DFT results

disodium metasilicate [No. 36]
functional: DFT-PBEsol
remark: doubtful
harmonic mean of the directional hole effective masses: 3.190 m_e

SnHfO4 [No. 113], -3% uniaxial strain along [110]
functional: r2SCAN+rVV10
harmonic mean of the directional hole effective masses: 1.691 m_e

Cu2GaAlO4 [No. 12]
functional: DFT (LDA)
remark: doubtful
harmonic mean of the directional hole effective masses: 1.011 m_e

ilmenite-type magnesium metastannate [No. 148]
functional: DFT (LDA)
harmonic mean of the directional hole effective masses: 1.803 m_e

boron monophosphide [No. 187], +2% biaxial strain in the (0001) plane, other dimensions held
functional: DFT (LDA)
remark: doubtful
harmonic mean of the directional hole effective masses: 0.306 m_e

TiSi2O6 [No. 21]
functional: DFT-PBE
harmonic mean of the directional hole effective masses: 2.126 m_e

Hf3N2O3 [No. 63]
functional: DFT (r2SCAN)
harmonic mean of the directional hole effective masses: 0.989 m_e

Mg4GeSiO8 [No. 156], +1.6% uniaxial strain along [0001]
functional: DFT (r2SCAN)
harmonic mean of the directional hole effective masses: 4.156 m_e
E(ε) − E(0): 2.596 meV/atom
axial stress under uniaxial loading (tensile positive): 5.148 GPa

spinel cadmium aluminum oxide
functional: r2SCAN+D3(BJ)
harmonic mean of the directional hole effective masses: 0.786 m_e

SnSi2Ge3 [No. 44]
functional: GLLB-SC
harmonic mean of the directional hole effective masses: 0.126 m_e

LaYTaNbO8 [P2], -0.75% biaxial strain in the (001) plane
functional: DFT-PBE
harmonic mean of the directional hole effective masses: 1.902 m_e
E(ε) − E(0): 1.061 meV/atom
⟨σ_∥⟩ (tension positive): -1.720 GPa

AlBNAs [No. 187]
functional: PBEsol+D3(BJ)
harmonic mean of the directional hole effective masses: 0.163 m_e

MoSSe [No. 187], +3% biaxial strain in the (0001) plane
functional: GLLB-SC
remark: doubtful: the gap is so narrow that the bands may be inverted
harmonic mean of the directional hole effective masses: 0.682 m_e

HfZr2TiO8 [No. 6], +3.6% uniaxial strain along [100], other dimensions held
functional: DFT-PBE
harmonic mean of the directional hole effective masses: 3.126 m_e
E(ε) − E(0): 12.91 meV/atom
axial stress under uniaxial loading (tensile positive): 5.666 GPa

α-quartz-type aluminium orthophosphate
functional: DFT-PBEsol
remark: doubtful
harmonic mean of the directional hole effective masses: 3.784 m_e

GaSc5N6 [No. 38], -1.5% biaxial strain in the (001) plane
functional: DFT (r2SCAN)
harmonic mean of the directional hole effective masses: 0.391 m_e
E(ε) − E(0): 5.085 meV/atom
⟨σ_∥⟩ (tension positive): -4.004 GPa

CSiO4 [No. 109]
functional: DFT-PBEsol
harmonic mean of the directional hole effective masses: 2.105 m_e

HfSn3O8 [No. 10], on the lattice of HfTi3O8
functional: DFT-PBE
harmonic mean of the directional hole effective masses: 2.237 m_e

Tl5RbCl5Br [No. 47], -1.6% biaxial strain in the (001) plane
functional: DFT-PBE
harmonic mean of the directional hole effective masses: 0.493 m_e
E(ε) − E(0): 1.545 meV/atom
⟨σ_∥⟩ (tension positive): -0.439 GPa

GeTiO4 [No. 65], on the lattice of GeSiO4
functional: DFT-PBEsol
harmonic mean of the directional hole effective masses: 1.404 m_e

ideal beta-cristobalite germanium(IV) oxide
functional: DFT (r2SCAN)
remark: doubtful
harmonic mean of the directional hole effective masses: 1.953 m_e

AlGaPAs [No. 26]
functional: PBE+D3(BJ)
harmonic mean of the directional hole effective masses: 0.269 m_e

Mg4Zn3O7 [R-3m]
functional: DFT (r2SCAN)
harmonic mean of the directional hole effective masses: 1.294 m_e

aluminum orthoniobate [No. 115], at 5 GPa
functional: DFT-PBE
remark: doubtful
harmonic mean of the directional hole effective masses: 1.056 m_e

ordered Ge0.5Si0.5O2 [No. 20], -1% uniaxial strain along [001]
functional: DFT-PBEsol
harmonic mean of the directional hole effective masses: 2.562 m_e
E(ε) − E(0): 0.351 meV/atom
axial stress under uniaxial loading (tensile positive): -0.407 GPa

Cs2In2Br3F3 [No. 160]
functional: DFT (LDA)
harmonic mean of the directional hole effective masses: 1.243 m_e

ordered Ge0.1875Si0.8125 [No. 8], +2% uniaxial strain along [100]
functional: DFT-PBE
harmonic mean of the directional hole effective masses: 0.182 m_e
E(ε) − E(0): 4.374 meV/atom
axial stress under uniaxial loading (tensile positive): 3.274 GPa

magnesium monoxide, at 3 GPa
functional: DFT-PBE
harmonic mean of the directional hole effective masses: 0.859 m_e

Cu2CdHfO4 [No. 12]
functional: DFT-PBE
remark: doubtful
harmonic mean of the directional hole effective masses: 2.888 m_e

2H-SiC [P63mc], +0.75% shear strain between [1-100] and [0001]
functional: GFN1-xTB (tight binding)
harmonic mean of the directional hole effective masses: 1.055 m_e
E(ε) − E(0): 0.213 meV/atom
shear component of the stress tensor: 0.806 GPa
experiment: unstrained SiC (phase not stated): hole mass 1 m_e (mean value)

GaAlO3 [No. 160]
functional: PBE+D4
harmonic mean of the directional hole effective masses: 0.775 m_e

ordered ZnSe0.5Te0.5 [No. 156]
functional: DFT-PBEsol
harmonic mean of the directional hole effective masses: 0.241 m_e
G_Hill: 22.83 GPa
VRH-averaged elastic modulus E: 61.10 GPa
elastic constant C11: 95.24 GPa
elastic constant C12: 50.14 GPa